Ru adatom on Ru(0001), ε_biax = +3%; DFT (PBEsol) (remark: the same calculation in r2SCAN+rVV10 missed its lab check on metal adatoms); ΔE_ads from the free atom (negative = exothermic): -6.558 eV
isolated Cu adatom on W(110) under 1.5% biaxial tensile strain; DFT (PBEsol) (remark: the same calculation in r2SCAN+rVV10 missed its lab check on metal adatoms); ΔE_ads from the free atom (negative = exothermic): -3.932 eV